| crystal | symmetry | system | theory | remark | result | observed |
|---|---|---|---|---|---|---|
| Mg4PtRh | Cmmm | - | DFT-r2SCAN | - | volume 17.2 Å³ per atom | - |
| NaLiGeTeO6 | R3 | +2% biaxial strain in the (0001) plane | DFT-HSE06 | - | computed lowest direct bandgap 4.998 eV; mh* (harmonic average over directions) 4.648 mₑ; strain energy per atom 9.618 meV atom⁻¹; ⟨σ∥⟩ (tension positive) 6.672 GPa | - |
| Ne | Fm-3m | - | rVV10 | doubtful: two programs disagree under rVV10 | volume 18.5 Å³ per atom | - |
| Cd2HgO3 | C2/m | - | DFT-r2SCAN | - | volume 13.6 Å³ per atom | - |
| MnFe3CoNi3 | Imm2 | - | DFT-PBEsol | - | volume 10.6 Å³ per atom | - |
| Ge2H6O2Se | Cmcm | - | r2SCAN+D3(BJ)-ATM | doubtful | me* 0.88 mₑ | - |
| CsK2AsO4 | I-42m | - | DFT-r2SCAN | - | computed band gap 4.22 eV | - |
| NiRhPdGa | F-43m | - | PBEsol+SOC | - | N(E) within ~0.2 eV of EF 1.153 states/eV per atom; largest atomic spin magnetic moment 0.547 Bohr magnetons; maximum absolute local orbital moment 0.077 Bohr magnetons | - |
| Ge5Si2 | R3m | at 3 GPa | Tersoff (force field) | - | volume 21.1 Å³ per atom | - |
| cubic perovskite TlNiF3 | - | - | r2SCAN+rVV10 | not the ground state | net magnetization 0.40 Bohr magnetons per atom | TlNiF3 (6H, P63/mmc): saturation moment per atom 0.084 μB (77 K) |
| In3Al2B2N7 | I4mm | at 6 GPa | v2-sregTM | - | N(E) within ~0.4 eV of EF 0.108 states/eV per atom | - |
| Pd3Al | I4/mmm | - | PET-MAD-S 1.6 (machine-learned potential) | - | volume 14.5 Å³ per atom | - |